Computed values

With rev-vdW-DF2, we obtain for Ru(CH3CH)Cp(CO)2 adsorbed on Ru(10-15) (remark: this method missed its lab check; some starts fell apart, so it may be short-lived) a formation energy (against Ru(s), CH4(g), H2O(g) and H2(g)) of 7.70 eV.
With RPBE//rev-vdW-DF2, we obtain for Ni(iPr-dad) adsorbed on Ni/Si-terminated NiSi(111) (iPr-dad: 1,4-diisopropyl-1,4-diazabutadiene) (remark: the same calculation in rev-vdW-DF2 missed its lab check) a formation energy (against Ni(s), CH4(g), NH3(g) and H2(g)) of 8.16 eV.
Calculations on amorphous indium gallium zinc oxide (In:Ga:Zn = 4:2:3 in atomic ratio) with interstitial fluorine (site where it relaxes to a fluoride ion in the -1 charge state, F coordinated to Ga (2.14 Å) and In (2.16 Å), Fermi level at the CBM, relative to ½F<sub>2</sub>) with DD-PBE0 (remark: a learned potential made the glass; not checked against measurements; one site in one model) yield a formation energy (charge -1) of -3.88 eV.
With RPBE//rev-vdW-DF2, we obtain for CH<sub>3</sub>C(O)CHCHCHC on Rh(211) (remark: the same calculation in rev-vdW-DF2 missed its lab check) a formation energy (against CH4(g), H2O(g) and H2(g)) of 6.94 eV.
Calculations on SiH<sub>2</sub>F adsorbed on the Si-terminated (10-11) surface of hexagonal MoSi<sub>2</sub> with r2SCAN+rVV10//rev-vdW-DF2 (remark: the same calculation in rev-vdW-DF2 missed its lab check; the surface itself rearranges; a pose with a barely broken bond is lower; some starts fell apart, so it may be short-lived) yield a formation energy (against HF(g), SiH4(g) and H2(g)) of -2.00 eV.
With optB88-vdW//rev-vdW-DF2, we obtain for CH<sub>2</sub>N(CH<sub>2</sub>)CH<sub>2</sub>C(CH<sub>2</sub>)O on Cu(111) (remark: the same calculation in rev-vdW-DF2 missed its lab check) a formation energy (against CH4(g), H2O(g), NH3(g) and H2(g)) of 6.56 eV.
Calculations on SiH adsorbed on F-precovered Mo(110) with 10.7 F atoms per nm² (1.12 nm² surface supercell) with optB88-vdW//rev-vdW-DF2 (remark: the same calculation in rev-vdW-DF2 missed its lab check on clean surfaces; the layer rearranges into a higher form than its reference, and a lower one may exist; the layer has a lower arrangement that the search missed) yield a formation energy (against SiH4(g) and H2(g)) of -0.99 eV and a change in adsorption energy from the clean surface (positive if weaker) of 0.40 eV.
With HSE06, we obtain for interstitial H near the a-HfO<sub>2</sub>/a-InGaZn<sub>4</sub>O<sub>7</sub> interface (0.7 Å into the amorphous HfO<sub>2</sub> from interface 2, bonded to 1 O in charge +1 and to 1 In + 1 Zn in charge -1, E<sub>F</sub> at the VBM of amorphous InGaZn<sub>4</sub>O<sub>7</sub>, vs. H<sub>2</sub> molecules) (remark: one site in one model; not checked against measurements) a formation energy (charge +1) of -3.66 eV.